Sn3GeSi2 (P3m1), -1% (10-10) biaxial strain by GFN1-xTB (tight binding) → volume 27.4 Å³/atom
ZrSe2 (P-3m1), ε_[11-20] = -1.5%, uniaxial by GFN1-xTB (tight binding) (remark: doubtful: it relaxed to a cell whose proportions differ from the given one's by over 8%) → volume 24.3 Å³/atom
AgErOS (I-4m2) by SevenNet-0 (machine-learned potential) → volume 17.8 Å³/atom
Fe3Sr4F14 (P-62m) by PBE+U → volume 14.5 Å³/atom